## Sc2AlGaN4 (P4/mmm)
PBEsol results
remark: doubtful: it includes the strain energy of another functional's geometry
energy of formation: -1.29 eV per atom

## PIN (P4/mmm)
PBE results
energy of formation: -1.73 eV per atom

## SnGe2O6 (C2), P1 order with 33% unlike pairs
PBEsol results
remark: doubtful: it includes the strain energy of another functional's geometry
energy of formation: -1.54 eV per atom

## CaO6Sn2Sr (I-42m)
PBE results
energy of formation: -2.17 eV per atom

## Al2O6SrZr (P4/mmm)
PW91 results
energy of formation: -3.17 eV per atom

## CN2Ti3 (Cmmm)
r2SCAN results
energy of formation: -1.70 eV per atom

## GdGePd2 (Pnma)
PBE+U results
energy of formation: -0.87 eV per atom

## SiGe3 (Cm)
PBEsol results
energy of formation: 0.01 eV per atom